Computed values

Compound & Space group & System & Theory & Remark & Result \\
\hline
Al3GaTeSeS2 & - & sheet & r2SCAN & - & average nearest-neighbor distance 2.414 Å; vertical distance between the top and bottom atoms 4.909 Å; a-axis lattice constant 3.753 Å; b-axis lattice constant 6.479 Å; average distance from Ga to its 4 nearest neighbors 2.543 Å; average distance from Al to its 4 nearest neighbors 2.438 Å \\
zinc-blende BP & F-43m & (110) surface, 6.4 Å film & LDA & - & valence band maximum below the vacuum level 5.90 eV \\
AgSe & F$\bar{4}$3m, #216 & neutral vacancy on the selenium sublattice, in the silver-rich limit, using a cell of 32 atoms & PBEsol & doubtful & defect formation enthalpy ΔH$_f$ 0.64 eV \\
Mo$_6$SbS$_8$ & R$\bar{3}$, #148 & neutral oxygen interstitial, 30-atom host supercell & PBE & - & density of electronic states g(E) within roughly 0.4 eV on either side of the Fermi level 0.338 states/eV per atom \\